Crystal & Symmetry & Case & Theory & Remark & Result \\
\hline
low-cristobalite SiO2(101) (single-silanol coverage: 4.9 nm⁻²) & - & gain peak (mostly the O-H stretch of hydrogen-bonded OH bonded to Si; the lower in wavenumber of 2 such) in the infrared difference spectrum (after less before, reacting groups only, field normal to the surface, 20 cm-1 line width) of the step Hf-O-H* + AlMe3 → Hf-O-AlMe2* + CH4 (earlier: HfCl4 binds at O-H and loses Cl as HCl, then H2O replaces the grafted group's Cl with OH, releasing HCl (three times)), 1.6 nm² surface cell & r²SCAN+rVV10 & such values missed their lab check in r2SCAN+rVV10; the product may have lower forms & wave number (harmonic) 3105 1/cm \\
β-Si3N4(0001) with 6.0 NH2 and 6.0 NH per nm² & - & band of the Si-N stretch of NH2 bonded to Si (3 modes per cell) at the reacting site before the step N-H* + Si(nPr)(OMe)3 → N-Si(nPr)(OMe)2* + MeOH, 1.5 nm² cell & r²SCAN+rVV10 & such values missed their lab check in r2SCAN+rVV10 & intensity-weighted mean harmonic frequency 835 1/cm; ω_harm (D in place of H) 794 1/cm \\
diamond-cubic Ge & No. 227 & tin–hydrogen complex (Sn_Ge–H_i), at the measured lattice, charge -1, C3v symmetry, local vibrational mode: the highest of 2, mainly a stretch of Ge-H & RPBE & the cell may be too small & harmonic frequency calculated in the 64-atom host supercell with one k-point 1374 1/cm \\
pristine Ir(111) & - & band of the antisymmetric C-H stretch of CH3 bonded to Si (4 modes per cell) at the reacting site after the step SiMe3* → SiMe2* + Me* (earlier: SiMe3(NMe2) dissociates at its bond to NMe2), 1.0 nm² surface cell & rev-vdW-DF2 & such values missed their lab check in r2SCAN+rVV10; the product may have lower forms & intensity-weighted mean harmonic frequency 2979 1/cm \\
2H-WSe2 & - & tantalum–hydrogen complex (Ta_W–H_i), 2H polytype, at the measured lattice, charge 0, C2v symmetry, local vibrational mode: the 3rd highest of 3 & PBEsol & - & wave number within the harmonic approximation 721 1/cm \\
fluorinated wurtzite ZnO(10-10), with 11.9 F per nm² & - & band of the antisymmetric Zn-F stretch of F bonded to two Zn (mixed with the antisymmetric Zn-O stretch of O bonded to four Zn; antisymmetric Zn-F stretch of F bonded to three Zn; 9 modes per cell), 1.3 nm² cell & PBEsol & such values missed their lab check in r2SCAN+rVV10 & intensity-weighted mean harmonic frequency 402 1/cm \\
hydroxylated m-HfO2(-111) surface (OH coverage: 2.3 nm⁻² terminal, 2.3 nm⁻² bridging) & - & band of the bend of CH bonded to two C (mixed with the C-C stretch of CH bonded to two C; the 2nd highest in wavenumber of 9 such; one mode per cell) at the reacting site after the step OH* + aniline → NHPh* + H2O, 1.3 nm² surface cell & r²SCAN+rVV10 & such values missed their lab check in r2SCAN+rVV10; the product may have lower forms & wave number (harmonic) 1475 1/cm \\
2H-MoS2 & No. 194 & fluorine–oxygen complex (F_S–O_S), 2H polytype, at the measured lattice, charge -1, Cs symmetry, local vibrational mode: the highest of 4 & r²SCAN & - & wave number within the harmonic approximation 526 1/cm; harmonic LVM frequency with the defect's ¹⁶O replaced by ¹⁸O 504 1/cm \\
OH-terminated amorphous InGaZnO4 (6.9 OH nm⁻²) & - & band of the bend of OH bonded to Ga and Si (the higher in wavenumber of 2 such; one mode per cell) at the reacting site after the step O-SiH2(NHtBu)* + H2O → O-SiH2(OH)* + tBuNH2 (earlier: SiH2(NHtBu)2 binds at O-H and loses NHtBu as tBuNH2), 1.2 nm² surface cell & PBEsol & such values missed their lab check in r2SCAN+rVV10; one small patch, and a learned potential made the glass; the product may have lower forms & wave number (harmonic) 857 1/cm \\
hydroxylated α-Al2O3(0001) surface with 15.3 bridging OH groups per nm² & - & band of the O-H stretch of hydrogen-bonded OH bonded to two Al (the lower in wavenumber of 2 such; 3 modes per cell) at the reacting site before the step O-SiMe3* + ZnEt2 → O-ZnEt* + SiMe3Et (earlier: SiMe3(NMe2) binds at O-H and loses NMe2 as HNMe2), 1.4 nm² surface cell & PBEsol & such values missed their lab check in r2SCAN+rVV10 & intensity-weighted mean harmonic frequency 3408 1/cm \\
zinc-blende ZnTe & - & aluminum–nitrogen complex (Al_Zn–N_Te), charge 0, C3v symmetry, local vibrational mode: the 3rd highest of 4 found about its light atoms & HSE06 at r²SCAN's lattice & further local modes may be missing & harmonic frequency calculated in the 64-atom host supercell with one k-point 306 1/cm \\
zinc-blende InP & No. 216 & magnesium–phosphorus complex (Mg_In–P_In), charge +1, Cs symmetry, local vibrational mode: the 3rd highest of 12 found about its light atoms & RPBE at r²SCAN's lattice & further local modes may be missing & harmonic frequency calculated in the 64-atom host supercell with one k-point 380 1/cm \\
wurtzite GaN & P63mc & B on Ga's site next to a vacancy of N, charge +3, Cs symmetry, local vibrational mode: the highest of 9 & RPBE at r²SCAN's lattice & - & wave number within the harmonic approximation 975 1/cm \\
zinc-blende GaSb & - & hydrogen–hydrogen complex (H_i–H_i), charge 0, C1 but nearly Cs symmetry, local vibrational mode: the 3rd highest of 4, mainly a rattling of the whole H2 molecule & HSE06 at r²SCAN's lattice & - & harmonic frequency calculated in the 64-atom host supercell with one k-point 624 1/cm \\
pristine Mo(110) & - & band of the symmetric Mo-Cl stretch of Cl bonded to three Mo (mixed with the symmetric W-Cl stretch of Cl bonded to Mo and W; one mode per cell) at the reacting site before the step WCl4* → WCl3* + Cl* (earlier: WCl5 dissociates at its bond to Cl), 1.1 nm² surface cell & r²SCAN+rVV10 & such values missed their lab check in r2SCAN+rVV10 & wave number (harmonic) 301 1/cm \\
pristine Ru(0001) & - & band of the antisymmetric C-H stretch of CH3 bonded to Al and Ru (one mode per cell) at the reacting site after the step AlMe3 → AlMe2* + Me*, 1.0 nm² surface cell & rev-vdW-DF2 & such values missed their lab check in r2SCAN+rVV10; the product may have lower forms & wave number (harmonic) 2953 1/cm \\